At the DFT (PBEsol) level, Sc3Hf2ZrN6 in C2/m shows a near-Fermi-level density of states (DOS, window half-width ≈ 0.4 eV) of 0.224 states/eV per atom.
At the DFT (r2SCAN) level, Si-site Pb (PbSi) in TiSi2 in P3_212 (site fraction 1/18) shows a near-Fermi-level density of states (DOS, window half-width ≈ 0.4 eV) of 0.396 states/eV per atom.
According to hybrid DFT (HSE06), a neutral Ru interstitial in La8RuIrPt2 in P2/m (24-atom cell) has a near-Fermi-level density of states (DOS, window half-width ≈ 0.4 eV) of 0.700 states/eV per atom.
At the MS-PBEl level, Hf-site Zr (ZrHf) in HfNi2Si2 in P4/nmm (site fraction 1/8) shows a near-Fermi-level density of states (DOS, window half-width ≈ 0.4 eV) of 0.446 states/eV per atom.
According to BEEF-vdW, Pd-site Ag (AgPd) (next to 4 Hf and 8 Pd) in HfPd6Al in P4/mmm (site fraction 1/24) (remark: doubtful) has a near-Fermi-level density of states (DOS, window half-width ≈ 0.4 eV) of 0.361 states/eV per atom.
At the DFT (PBEsol) level, Ge-site In (InGe) in BaMnGa2Ge in P2/m (site fraction 1/6) shows a near-Fermi-level density of states (DOS, window half-width ≈ 0.4 eV) of 0.383 states/eV per atom.
According to DFT (LDA), a neutral Zr-on-Ru antisite defect (ZrRu) in ZrNbRu2 in Fm-3m (32-site supercell) has a near-Fermi-level density of states (DOS, window half-width ≈ 0.4 eV) of 0.825 states/eV per atom.
At the hybrid DFT (HSE06) level, Ti4C3O in Cmmm shows a near-Fermi-level density of states (DOS, window half-width ≈ 0.4 eV) of 0.241 states/eV per atom.
According to hybrid DFT (HSE06), a neutral missing Hf atom (VHf) in Hf2NiAl3 in R-3m (24-site supercell) has a near-Fermi-level density of states (DOS, window half-width ≈ 0.4 eV) of 0.490 states/eV per atom.
According to hybrid DFT (HSE06), Sc2MoAl3 in R-3m has a near-Fermi-level density of states (DOS, window half-width ≈ 0.4 eV) of 0.516 states/eV per atom.
According to DFT (PBEsol), a neutral Al-on-Co antisite defect (AlCo) in ScCo4Al8 in I4/mmm (26-site supercell) (remark: doubtful: it relaxed to a cell whose proportions differ from the given one's by over 8%) has a near-Fermi-level density of states (DOS, window half-width ≈ 0.4 eV) of 0.566 states/eV per atom.
At the hybrid DFT (HSE06) level, a neutral Fe vacancy in ZrTi3Fe4 in P4/mmm (32-atom cell) shows a near-Fermi-level density of states (DOS, window half-width ≈ 0.4 eV) of 0.202 states/eV per atom.
According to DFT (r2SCAN), GdCdGa in P31m has a near-Fermi-level density of states (DOS, window half-width ≈ 0.4 eV) of 0.276 states/eV per atom, a spin polarization ratio near the Fermi energy of 15.12 % and a highest spin moment of any atom of 7.122 μB.
According to DFT (LDA), WPd2Ag in P4/mmm has a near-Fermi-level density of states (DOS, window half-width ≈ 0.4 eV) of 0.554 states/eV per atom.
At the DFT (r2SCAN) level, a neutral missing Co atom (VCo) (site 1 of 2) in Co2NiCu in I-4m2 (32-site supercell) shows a near-Fermi-level density of states (DOS, window half-width ≈ 0.4 eV) of 0.828 states/eV per atom, a spin polarization ratio near the Fermi energy of -66.50 %, a total magnetization of the cell of 33.74 μB and a highest spin moment of any atom of 2.090 μB.
According to DFT (PBEsol), La-site Ca (CaLa) in LaRuCo2 in R3m (site fraction 1/8) has a near-Fermi-level density of states (DOS, window half-width ≈ 0.4 eV) of 1.059 states/eV per atom, a spin polarization ratio near the Fermi energy of -28.94 %, a total magnetization of the cell of 18.81 μB and a highest spin moment of any atom of 1.191 μB.
According to v2-sregTM, a neutral missing Ni atom (VNi) (site 1 of 4) in Ti2MoNi9 in P4/mmm (48-site supercell) has a near-Fermi-level density of states (DOS, window half-width ≈ 0.4 eV) of 0.986 states/eV per atom.
At the optB88-vdW level, a neutral Ti-on-Zr antisite defect (TiZr) in ZrTiSn in P31m (27-site supercell) shows a near-Fermi-level density of states (DOS, window half-width ≈ 0.4 eV) of 0.866 states/eV per atom.
At the optB88-vdW level, Ti-site Mo (MoTi) in TiPd2Au4 in C2/m (site fraction 1/4) shows a near-Fermi-level density of states (DOS, window half-width ≈ 0.4 eV) of 0.499 states/eV per atom.
According to DFT (r2SCAN), As-site Si (SiAs) in Zr4SnC2As in P-6m2 (site fraction 1/4) has a near-Fermi-level density of states (DOS, window half-width ≈ 0.4 eV) of 0.375 states/eV per atom.
At the MS-B86bl level, Cr3Si-type Nb3Al shows a near-Fermi-level density of states (DOS, window half-width ≈ 0.4 eV) of 1.231 states/eV per atom.
According to BEEF-vdW, a neutral Ge-on-Si antisite defect (GeSi) (site 2 of 5) in Ge2Si5C in P3m1 (32-site supercell) has a near-Fermi-level density of states (DOS, window half-width ≈ 0.4 eV) of 0.074 states/eV per atom.
According to hybrid DFT (HSE06), Zr3O in R-3c has a near-Fermi-level density of states (DOS, window half-width ≈ 0.4 eV) of 0.331 states/eV per atom.
According to MS-PBEl, a neutral missing Ti atom (VTi) (site 2 of 2) in Ti4InN2S in P-6m2 (32-site supercell) has a near-Fermi-level density of states (DOS, window half-width ≈ 0.4 eV) of 0.459 states/eV per atom.